* Ir7Sc4Si6 (Im-3m, no. 229): r2SCAN meta-GGA mean CLTE (1000 K) 8.4 10⁻⁶/K, mean CLTE (1300 K) 8.5 10⁻⁶/K
* Ga4As3N (P-43m): r2SCAN meta-GGA mean CLTE (1000 K) 8.4 10⁻⁶/K, mean CLTE (1300 K) 8.5 10⁻⁶/K
* ordered Ge0.75Si0.25 (P-4m2, no. 115): r2SCAN meta-GGA mean CLTE (100 K) 1.8 10⁻⁶/K, mean CLTE (200 K) 4.4 10⁻⁶/K, mean CLTE (300 K) 5.4 10⁻⁶/K, mean CLTE (400 K) 5.8 10⁻⁶/K, mean CLTE (500 K) 6.0 10⁻⁶/K, mean CLTE (700 K) 6.2 10⁻⁶/K
* Co2Sc3Si3 (Cmcm, no. 63): r2SCAN meta-GGA mean CLTE (100 K) 4.1 10⁻⁶/K, mean CLTE (200 K) 7.5 10⁻⁶/K, mean CLTE (300 K) 8.7 10⁻⁶/K, mean CLTE (400 K) 9.2 10⁻⁶/K, mean CLTE (500 K) 9.4 10⁻⁶/K, mean CLTE (700 K) 9.6 10⁻⁶/K
* AlB2-type MgB2 (P6/mmm, no. 191): r2SCAN meta-GGA mean CLTE (100 K) 2.2 10⁻⁶/K, mean CLTE (200 K) 6.2 10⁻⁶/K, mean CLTE (300 K) 8.8 10⁻⁶/K, mean CLTE (400 K) 10.3 10⁻⁶/K, mean CLTE (500 K) 11.1 10⁻⁶/K, mean CLTE (700 K) 12.0 10⁻⁶/K [experiment: linear thermal expansion coefficient 8.3 10⁻⁶/K (298 K, approximate value)]
* Pd2La2O5 (P4_2/m, no. 84): r2SCAN meta-GGA mean CLTE (1000 K) 10.2 10⁻⁶/K, mean CLTE (1300 K) 10.3 10⁻⁶/K
* ordered In1.5Ga0.5O3 (Ia-3, no. 206): r2SCAN meta-GGA mean CLTE (100 K) 2.7 10⁻⁶/K, mean CLTE (200 K) 5.9 10⁻⁶/K, mean CLTE (300 K) 7.5 10⁻⁶/K, mean CLTE (400 K) 8.2 10⁻⁶/K, mean CLTE (500 K) 8.7 10⁻⁶/K, mean CLTE (700 K) 9.1 10⁻⁶/K
* Ir7Mg4As6 (Im-3m, no. 229): r2SCAN meta-GGA mean CLTE (1000 K) 11.5 10⁻⁶/K, mean CLTE (1300 K) 11.6 10⁻⁶/K